amorphous Te-S-As (24 at.% S and 15 at.% As, balance Te) by r²SCAN with HSE06's shift (remark: a learned potential made the glass) => refractive index n at λ = 1550 nm 4.364
amorphous Ge47Te43S10 by r²SCAN with HSE06's shift (remark: a learned potential made the glass) => refractive index n at λ = 1550 nm 4.507